DFT results

We ran ωB97M-V//r²SCAN+rVV10 on an inhibitor layer of pyridine (bound by pyridine → pyridine*) on amorphous HfO2 with 6.7 OH per nm² (1.19 nm² cell) (remark: r2SCAN+rVV10 missed its lab check on layers' densities and losses; one more molecule would fit; one patch of a glass that a learned potential made; this layer may not form) and found that its mean reaction energy of the molecules added between 0.8 and 1.7 per nm² is -0.92 eV and its mean reaction energy of the molecules added between 1.7 and 2.5 per nm² is -0.68 eV.

We ran r²SCAN+rVV10 on the reaction HfCl4 → HfCl4* (between the inhibitors) at a full inhibitor layer of butanal (bound by butanal → C4H7O* + ½ H2; 3.8 per nm²) on pristine Ru(0001) (1.57 nm² surface unit cell) (remark: not checked against measurements; the inhibitors move aside, over an unknown barrier; the top may be a constrained point on the way into the layer) and found that its saddle-point energy relative to the isolated reactants is -0.30 eV and its ΔE‡ (from the adsorbed state) is 0.18 eV.